Calculated properties

Au3BaLaZn [P21/m, monoclinic]
functional: DFT (r2SCAN)
theoretical energy gap: 0.00 eV

MgN4Si2Zn [Pc, monoclinic]
functional: hybrid DFT (HSE06)
theoretical energy gap: 4.97 eV

Ga2Os5Si6 [I4122, tetragonal]
functional: r2SCAN+rVV10
theoretical energy gap: 1.10 eV

NaTlS3 [P-1]
functional: G0W0 with spin-orbit coupling
theoretical energy gap: 2.41 eV